Q: What does r2SCAN give for ordered Ba0.5Sr2.5Ga2 [No. 12]?
A: The resistivity–mean free path product along the worst axis is 53.5 ×10⁻¹⁶ Ω m² and the spin polarization of the current is -2 %.